formula & symmetry & case & theory & result \\
\hline
CaCoMnGe$_2$ & I$\bar{4}$m2 & (001) in-plane biaxial strain of +0.5% & DFT (PBEsol) & lowest optical phonon at the zone centre (negative if imaginary) 116.6 cm⁻¹ \\
CsMg$_2$Zn$_2$As$_3$ & Pmmm & - & DFT (PBEsol) & lowest optical phonon at the zone centre (negative if imaginary) 44.83 cm⁻¹ \\
Ti$_3$Cu$_2$ & I4/mmm & - & r2SCAN meta-GGA & lowest optical phonon at the zone centre (negative if imaginary) 151.9 cm⁻¹ \\
TaMnFeSn & F-43m & - & r2SCAN meta-GGA & lowest optical phonon at the zone centre (negative if imaginary) 166.8 cm⁻¹ \\
full-Heusler MnCo$_2$Sn & - & +3% strain applied along the [110] axis & DFT (PBEsol) & lowest optical phonon at the zone centre (negative if imaginary) 188.6 cm⁻¹ \\
Pb2TeBr2 & R-3m & on the lattice of Pb2SeBr2 & rVV10 & lowest optical phonon at the zone centre (negative if imaginary) 45.37 cm⁻¹ \\
CsHSe$_3$ & P2$_1$ & - & HSE06 hybrid DFT & lowest optical phonon at the zone centre (negative if imaginary) 18.30 cm⁻¹ \\
Na$_3$HgF$_6$ & R3 & at p = 4 GPa & DFT (PBEsol) & lowest optical phonon at the zone centre (negative if imaginary) 75.51 cm⁻¹ \\
ordered In$_{0.5}$Al$_{0.5}$P & P3m1 & at p = 2 GPa & GFN1-xTB (tight binding) & lowest optical phonon at the zone centre (negative if imaginary) 48.12 cm⁻¹ \\
VNi$_2$Zn & P4/mmm & - & HSE06 hybrid DFT & lowest optical phonon at the zone centre (negative if imaginary) 144.5 cm⁻¹ \\
ordered Mg$_{0.25}$Cd$_{0.25}$Zn$_{0.5}$S & I$\bar{4}$2m & +0.75% strain applied along the [110] axis & r2SCAN meta-GGA & lowest optical phonon at the zone centre (negative if imaginary) 77.01 cm⁻¹; mean electronic relative permittivity 4.972; long-wavelength refractive index (mean over directions) 2.230 \\
AlInCu$_{2}$OSe$_{3}$ & P1 & - & r2SCAN meta-GGA & lowest optical phonon at the zone centre (negative if imaginary) 47.41 cm⁻¹ \\
Ag$_2$PbCdCl$_6$ & R3 & - & HSE06 hybrid DFT & lowest optical phonon at the zone centre (negative if imaginary) 32.14 cm⁻¹ \\
ordered Rb$_{0.5}$K$_{0.5}$Br & R$\bar{3}$m & - & DFT (PBEsol) & lowest optical phonon at the zone centre (negative if imaginary) 67.34 cm⁻¹; mean electronic relative permittivity 2.603; long-wavelength refractive index (mean over directions) 1.613; birefringence (extraordinary less ordinary index) 0.002 \\
WFe$_2$Ni & P4/mmm & at p = 2.5 GPa & DFT (PBEsol) & lowest optical phonon at the zone centre (negative if imaginary) 157.9 cm⁻¹ \\
tetragonal SrCuO$_2$ & - & +2.25% strain applied along the [100] axis & PET-OMAD-S (machine-learned potential) & lowest optical phonon at the zone centre (negative if imaginary) 141.4 cm⁻¹ \\